Calculated properties

We ran GGA-PBEsol on B20 CoGe (+1.5% (111) biaxial strain) and found that its energy relative to the unstrained cell is 5.355 meV/atom and its mean in-plane stress, positive in tension is 4.862 GPa.
We ran rMS-RPBEl on Ga4In2S3Se2Te (space group Cm, no. 8) and found that its calculated smallest direct gap is 1.494 eV.
When Co2Fe4NiPd (space group P4mm, no. 99) (ε_[110] = +2%, uniaxial) is calculated with vdW-DF, the density of states within about 0.2 eV of the Fermi level is 0.956 states/eV per atom, the spin polarisation near the Fermi level is -70.05 % and the largest spin moment on one atom is 2.887 μB.
We ran SevenNet-0 (machine-learned potential) on AlIrO4 (space group I41md, no. 109) and found that its volume is 10 Å³ per atom.